Task: estimate the DFT-PBE result for RuTiO3 in R3c, no. 161.
Answer: volume 10.4 Å³/atom